DFT results

[r²SCAN+U] MnSb₂O₄ (space group P4₂/mbc, tetragonal): Pugh ratio (K/G) = 2.75, longitudinal wave velocity = 3.67 km/s, transverse sound velocity = 1.82 km/s, average speed of sound = 2.04 km/s, Debye temp. = 239 K, glass limit of κ_lat = 0.63 W/m·K
[r2SCAN] Nb4CuSi (space group P4/mcc): Nb-4d N(EF) per eV per Nb atom = 1.04, Cu-3d N(EF) per eV per Cu atom = 0.28, Si-3p N(EF) per eV per Si atom = 0.11